First-principles data

Calculations on the etch step (*Si)SiCl3 + Cl(g) → *Si• + SiCl4(g) (Cl• breaking the last Si-Si back bond; once the site has reacted with 2 Cl2; Ge in place of one of the site's Si neighbours) on Si(100)-(2×1), with one Cl on each dimer atom (1.18 nm² cell) with HSE06-D3(BJ)//r2SCAN+rVV10 with a ωB97M-V cluster correction (remark: not checked against measurements; includes the strain of a crowded layer; without the halogen atom's spin-orbit coupling) yield an adsorption energy before reaction (negative if bound) of -0.24 eV.